DFT results

At the GGA-PBE level, trigonal PbAs2O6 in P-31m shows a computed smallest direct gap of 2.546 eV. According to GW (G0W0 from PBE), monoclinic ordered GeS0.5Se0.25Te0.25 in Pm (+2% (001) biaxial strain) has a computed smallest direct gap of 1.146 eV. At the PBE+D4+U level, a 2D sheet of ZnO (+3% in-plane biaxial strain) shows a computed smallest direct gap of 3.046 eV. At the WC level, elpasolite Cs2NaLaCl6 shows a computed smallest direct gap of 4.927 eV. At the HSE06@PBE level, monoclinic ordered W0.5Mo0.5Te2 in Cm (under 1 GPa pressure) shows a computed smallest direct gap of 1.373 eV. At the GGA-PBE level, InGaAl2O6 in Cm shows a computed smallest direct gap of 2.799 eV. At the HSE03 level, zinc-blende InAs in F-43m (+2% uniaxial strain along [001]) shows a computed smallest direct gap of 0.210 eV. In experiments on unstrained InAs (cubic, F-43m), the band gap is 0.36 eV (300 K). At the optB88-vdW level, orthorhombic LiBiSeTe in Pmn2_1 (+3% strain along the [001] axis, no transverse cell relaxation) shows a computed smallest direct gap of 1.031 eV.